First-principles data

r2SCAN meta-GGA predicts that HfTiV6 (space group P21/m) (2 + 2 superlattice) has a mean distance from Ti to its 13 nearest neighbours of 2.961 Å and a mean distance from Hf to its 13 nearest neighbours of 2.987 Å.